[HSE06 hybrid DFT] MgHfIrZn in F-43m: density of electronic states g(E) within roughly 0.2 eV on either side of the Fermi level = 0.454 states/eV per atom, ⟨v_F⟩ = 5.860 10⁵ m/s